Calculated properties

LDA gives zinc blende HgSe an E_form of -0.18 eV/atom. When HgSe (F-43m) is measured, the formation enthalpy is -43.3 kJ/mol.